First-principles data

SiF$_{5}$(OH)²⁻ ion in water solution, six-coordinate octahedral, total spin 0 by ωB97M-V/SMD//B3LYP-D4 with no outer waters => Si partial atomic charge (IAO) 1.98 e, ⟨q$_{IAO}$⟩ of the F ligands -0.67 e, sum of IAO atomic charges over the OH ligand -0.61 e, maximum hydrogen IAO charge 0.376 e
[Si(C$_{4}$H$_{4}$O$_{5}$)(OH)$_{2}$(H$_{2}$O)](aq), trigonal bipyramidal, singlet, ligand bound by 1 alcohol O and 1 carboxyl O, protonated at carboxyl O; ligand, in any protonation state: L-malate by ωB97M-V/SMD//B3LYP-D4 with no outer waters => Si partial atomic charge (IAO) 1.89 e, intrinsic atomic orbital charge on the L-malate ligand -1.14 e, average IAO charge per hydroxide ligand -0.49 e, net charge of the inner-sphere water molecule in the intrinsic atomic orbital basis 0.22 e, maximum hydrogen IAO charge 0.451 e